{"compound": "ordered In3Se0.75S0.25", "space_group": "R-3m, No. 166", "method": "PET-OMat-S (machine-learned potential)", "excess enthalpy over a mechanical mixture of R-3m In3Se and R-3m In3S [meV/atom]": 3.157}